1. S–H bond scission on electron attachment to gas-phase SH giving S⁻ and neutral H: PBE0-D3(BJ)//ωB97X-D3(BJ) (remark: not checked against measurements) thermochemical threshold at 0 K 1.53 eV
2. dissociation of an isolated CHFBrI molecule into CHFBr and I⁻ upon capture of a free electron: CCSD(T)//ωB97X-D3(BJ) (remark: not checked against measurements) thermochemical threshold at 0 K -0.87 eV
3. the gas-phase dissociative electron attachment e⁻ + WF3Cl → WF2Cl + F⁻: ωB97M-V//ωB97X-D3(BJ) (remark: not checked against measurements; a ground state's spin is unsure) thermochemical threshold at 0 K 1.85 eV
4. gas-phase electron-impact dissociative ionization e + Ir(CO)(PH3) → Ir(CO)⁺ + PH3 + 2e: r²SCAN-D4//ωB97X-D3(BJ) (remark: not checked against measurements) thermochemical threshold at 0 K 10.57 eV
5. dissociation of an isolated MgI(NH2) molecule into Mg(NH2) and I⁻ upon capture of a free electron: r²SCAN-D4//ωB97X-D3(BJ) (remark: not checked against measurements) thermochemical threshold at 0 K 0.46 eV
6. gas-phase ion-pair dissociation e⁻ + TaCl5(NH3) → TaCl4(NH3)⁺ + Cl⁻ + e⁻: r²SCAN-D4//ωB97X-D3(BJ) (remark: not checked against measurements) thermochemical threshold at 0 K 6.87 eV
7. gas-phase dissociative ionization e⁻ + iPr-amd → (CH3)2CHNC(CH3)NC(CH3)2⁺ + H + 2 e⁻, parent molecule: the neutral radical of the N,N'-diisopropylacetamidinato ligand: B2GP-PLYP-D3(BJ)//ωB97X-D3(BJ) (remark: not checked against measurements) thermochemical threshold at 0 K 9.00 eV
8. gas-phase ion-pair formation e⁻ + SnMe2(OH) → SnMe(OH)⁺ + CH3⁻ + e⁻: r²SCAN-D4//ωB97X-D3(BJ) (remark: not checked against measurements) thermochemical threshold at 0 K 9.40 eV
9. gas-phase ion-pair formation e⁻ + TaO(OMe)3 → Ta(OMe)3⁺ + O⁻ + e⁻: ωB97M-V//ωB97X-D3(BJ) (remark: not checked against measurements) thermochemical threshold at 0 K 12.09 eV
10. the gas-phase ion-pair formation e⁻ + HfCpBr2 → HfBr2⁺ + Cp⁻ + e⁻: B2GP-PLYP-D3(BJ)//ωB97X-D3(BJ) (remark: not checked against measurements) thermochemical threshold at 0 K 10.33 eV
11. the gas-phase ion-pair formation e⁻ + Te(SiMe3)2 → Te(SiMe3)⁻ + SiMe3⁺ + e⁻: PBE0-D3(BJ)//ωB97X-D3(BJ) (remark: not checked against measurements) thermochemical threshold at 0 K 7.05 eV
12. gas-phase dissociative electron attachment e⁻ + AsH(NHMe)2 → AsH(NHMe)⁻ + NHMe: r²SCAN-D4//ωB97X-D3(BJ) (remark: not checked against measurements) thermochemical threshold at 0 K 1.57 eV
13. the gas-phase ion-pair formation e⁻ + AlCl2(NEtMe) → AlCl2⁻ + NEtMe⁺ (rearranged) + e⁻: B2GP-PLYP-D3(BJ)//ωB97X-D3(BJ) (remark: not checked against measurements) thermochemical threshold at 0 K 6.91 eV
14. gas-phase electron-impact dissociative ionization Rh(PF3)4 + e⁻ → PF3⁺ + Rh(PF3)3 + 2e⁻: PBE0-D3(BJ)//ωB97X-D3(BJ) (remark: not checked against measurements) thermochemical threshold at 0 K 12.56 eV
15. the gas-phase dissociative ionization e⁻ + Te(OH)(OiPr) → Te(OH)⁺ + OiPr + 2 e⁻: PBE0-D3(BJ)//ωB97X-D3(BJ) (remark: not checked against measurements) thermochemical threshold at 0 K 10.89 eV
16. electron-attachment-induced OH loss from gas-phase GeF(OH)2 giving GeF(OH)⁻: r²SCAN-D4//ωB97X-D3(BJ) (remark: not checked against measurements) thermochemical threshold at 0 K 1.59 eV
17. dissociative (e,2e) reaction of gas-phase NbFCl3 leading to neutral NbFCl2 and the Cl⁺ ion: r²SCAN-D4//ωB97X-D3(BJ) (remark: not checked against measurements) thermochemical threshold at 0 K 17.22 eV
18. gas-phase ion-pair formation e⁻ + Ir(C5Me5)(CO) → Ir(CO)⁻ + C5Me5⁺ + e⁻: ωB97M-V//ωB97X-D3(BJ) (remark: not checked against measurements; far from the other functionals; a ground state's spin is unsure) thermochemical threshold at 0 K 9.22 eV
19. gas-phase ion-pair formation e⁻ + CF3C≡CH → CF3CC⁺ (rearranged) + H⁻ + e⁻, parent molecule: 3,3,3-trifluoropropyne: r²SCAN-D4//ωB97X-D3(BJ) (remark: not checked against measurements) thermochemical threshold at 0 K 15.02 eV
20. reaction TeOCl2(g) + e⁻ → TeCl2⁻(g) + O(g): PBE0-D3(BJ)//ωB97X-D3(BJ) (remark: not checked against measurements) thermochemical threshold at 0 K 0.91 eV
21. dissociation of an isolated SiHBr molecule into SiH and Br⁻ upon capture of a free electron: CCSD(T)//ωB97X-D3(BJ) (remark: not checked against measurements) thermochemical threshold at 0 K 0.43 eV
22. dissociation of an isolated WH2F3 molecule into WHF3 and H⁻ upon capture of a free electron: PBE0-D3(BJ)//ωB97X-D3(BJ) (remark: not checked against measurements) thermochemical threshold at 0 K 1.52 eV
23. gas-phase dissociative ionization e⁻ + GeHMe2Cl → GeHMe2 + Cl⁺ + 2 e⁻: ωB97M-V//ωB97X-D3(BJ) (remark: not checked against measurements) thermochemical threshold at 0 K 17.37 eV
24. gas-phase dissociative ionization e⁻ + P(iPr)Cl2 → PCl2⁺ + iPr + 2 e⁻: PBE0-D3(BJ)//ωB97X-D3(BJ) (remark: not checked against measurements) thermochemical threshold at 0 K 11.36 eV